First-principles data

Formula	Symmetry	System	Method	Remark	Result
Be on Zr's site in amorphous ZrB2	-	mean over sites	PBEsol on r²SCAN geometries	not checked against measurements; a learned potential made the glass; sites were chosen for an easy hop of the host's atom	ΔE‡ for the hop into a neighboring Zr vacancy 0.61 eV
Br/Nb(110) with 4.3 Br atoms nm⁻² adsorbed on the originally clean surface	-	0.92 nm² surface cell	r²SCAN+rVV10	from a provisional projection	avg. ICOHP (Nb–Nb back bonds, intact), before modification, surface Nb binding 1 added Br -2.13 eV; ⟨ICOHP⟩ of intact Nb–Nb backbonds, after modification, surface Nb with 1 added Br -2.06 eV
w-AlN	-	Be_Al-Mg_Al complex, charge -1, spin 1/2, about Cs symmetry, nucleus: N with 1 Be at 1.83 Å, 2 Al at 1.90 Å and 1 Mg at 2.20 Å, with the most spin	HSE06	-	integrated p spin density inside the atomic PAW sphere 0.444 electrons
antiparallel bilayer of CdI2-type ZnCl2 on HfS2 with its upper layer shifted 1/6 of the cell's long diagonal from AbC CbA stacking	-	AbC AcB at 1/3, sites lettered bottom first, anions capitalized, common strained lattice	r²SCAN+rVV10	not checked against measurements	stacking energy with respect to AbC AcB 37.10 meV per unit cell; interlayer distance between facing atomic planes 3.406 Å; electrostatic potential jump from the vacuum below to the vacuum above 84.1 mV
IrCl(CO)3 on IrSi(011) (axes b < a < c), Si termination, precovered with 7.6 I per nm²	-	surface cell area 1.57 nm²	rev-vdW-DF2	a rough estimate, and no saddle	energy barrier for the molecule to penetrate the adlayer, relative to the gas phase 1.67 eV
amorphous ZrO2 on amorphous Al2O3	-	O atom (bonded to 1 H at 0.97 Å and 3 Zr at 2.18 to 2.31 Å; bonded to the added H; 4.0 Å into the amorphous ZrO2 from the interface) at interstitial H (charge +1; 4.1 Å into the amorphous ZrO2 from the interface) in a stack	HSE06 ΔSCF	atoms' shifts narrowly missed their lab check; one small model of the interface	O 1s binding energy shift with respect to the same atom without the defect 2.42 eV
hydroxylated α-Al2O3(0001) slab carrying 15.3 bridging OH groups per square nanometer of surface	-	F atom (in a molecule with no bond to the surface; bonded to H; accepting 2 H bonds from O, donating an H bond to O) of intact adsorbed HF, coverage = 0.73/nm2	r²SCAN ΔSCF on r²SCAN+rVV10 geometries	its lab check passed, but had no case like this	BE(F 1s) relative to E_vac of the surface prior to adsorption (single-line experimental calibration) 689.75 eV
Ga dangling bond with three N back-bonds plus an added F atom near the interface between Si3N4 and GaN(1-100)	-	GaN side of interface 1, d = 0.6 Å	r2SCAN	one site in one model; the site was built around H, so may be tight; a lower structure may be missing; the passivant also bonds to other atoms; not checked against measurements	energy change upon passivation, with atoms supplied by or released as F2 molecules and the Fermi energy at the center of the GaN bandgap (negative when exothermic) -3.11 eV; ΔE_pass for HF → 1/2 H2 passivation (exothermic < 0), E_F at midgap of GaN -0.29 eV
the gas-phase dissociation MnCp(CO)2(NH3) → MnCp(CO)2 + NH3	-	-	r²SCAN-D4//ωB97X-D3(BJ)	not checked against measurements; the double hybrid and the other functionals disagree; a ground state's spin is unsure	BDE at 0 K 1.19 eV
gaseous Cr(CO)4(PH3)	-	name: tetracarbonyl(phosphine)chromium	G0W0@ωB97X-D3(BJ)//ωB97X-D3(BJ)	not checked against measurements	E_B of occupied level 13 (numbered from the HOMO, degenerate levels grouped) 18.5 eV; E_B of occupied level 14 (numbered from the HOMO, degenerate levels grouped) 18.9 eV; E_B of occupied level 15 (numbered from the HOMO, degenerate levels grouped) 21.9 eV; E_B of occupied level 16 (numbered from the HOMO, degenerate levels grouped) 33.8 eV; E_B of occupied level 17 (numbered from the HOMO, degenerate levels grouped) 34.3 eV
cubic ZrN	Fm-3m	stretched along [111] with all other stress components relaxed to a constant 8 GPa hydrostatic pressure, stress and strain in excess of their hydrostatic values	r2SCAN	-	deformation enthalpy at 15% elongation 267.0 meV/atom; deformation enthalpy at 17.5% elongation 360.2 meV/atom; deformation enthalpy at 20% elongation 465.7 meV/atom
wurtzite ZnO	-	Ag_Zn-Al_Zn complex, charge +1, spin 1/2, about C1 symmetry, nucleus: Zn with 4 O at 1.95 to 2.03 Å, 3.35 Å from the atom with the most spin	PBEsol on HSE06 geometries	-	⁶⁷Zn quadrupolar coupling constant C_Q 7.34 MHz; N↑ − N↓ in the atom's Voronoi cell 0.010 electrons
gas-phase dissociative electron attachment e⁻ + AlMe2(OCH2CF3) → AlMe(OCH2CF3) + CH3⁻	-	-	CCSD(T)//ωB97X-D3(BJ)	not checked against measurements	thermochemical threshold E_th(0 K) 3.51 eV
Hf at the Σ17 (530)[001] symmetric tilt grain boundary in bcc Mo	-	substituting on the most open Mo site, one solute atom per 0.87 nm²	r2SCAN	this method missed its lab check	impurity segregation energy with respect to the substitutional position in bulk Mo (negative = attractive) -0.52 eV
tetragonal CuAl2	I4/mcm	(001) slab, C16 structure, 16.8 Å slab, relaxed in the 1×1 cell, cut between atomic planes 1.20 Å apart, with Cu outermost on one side and Al on the other, on the side cut with Al outermost, for the outermost Al atom	r2SCAN	-	z − z_bulk (z along the outward surface normal) -0.24 Å; lateral displacement from the bulk site, lower of 2 distinct values 0.05 Å; in-plane shift from the bulk-terminated position, upper of its 2 distinct values 0.06 Å; Bader charge (lower of 2 distinct values) 0.78 e; Bader atomic charge (maximum of 2 unique values) 0.81 e; minimum Al–Cu separation (smallest of its 2 different values) 2.453 Å
solid Ca(C9H23N3)(C2H12B2N)2 (C9H23N3 has SMILES CN(C)CCN(C)CCN(C)C, C2H12B2N has SMILES [BH3-][N+]([BH3-])(C)C)	-	molecular solid, space group: P21/c, formula units per primitive cell: 4, packing: hypothetical, from the Ba analog	r²SCAN+rVV10//rev-vdW-DF2	the same calculation in rev-vdW-DF2 missed its lab check on differences between like compounds	static-lattice sublimation energy 147.9 kJ/mol; molar enthalpy of sublimation at T = 298 K, taken as the electronic sublimation energy minus 2RT 142.9 kJ/mol